{"formula": "Cd3ClHS3", "sg": "C2/c, monoclinic", "xc": "r2SCAN+rVV10", "theoretical density [g/cm³]": 4.14, "E_hull (compound itself excluded from the hull) [meV/atom]": 41, "cohesive energy (E_coh) [eV/atom]": 2.86}
{"formula": "AsBr8Cl24I12Sb3", "sg": "P1, triclinic", "xc": "rev-vdW-DF2", "theoretical density [g/cm³]": 3.59, "E_hull (compound itself excluded from the hull) [meV/atom]": 36}